DFT results

compound; case; method; mean density of states in a window of roughly ±0.2 eV centred on EF [states/eV per atom]; average band velocity magnitude at EF [10⁵ m/s]; Drude ħω_p (rms average over x, y and z) [eV]; intraband plasma frequency ωp (E ∥ ab) [eV]; ωp ∥ c [eV]; ρ0λ averaged over transport directions [10⁻¹⁶ Ω m²]
Cu3Au-type InPt3; -1.5% biaxial strain in (001), no Poisson relaxation; DFT (PBEsol); 0.709; 4.077; 5.072; 5.140; 4.934; 9.259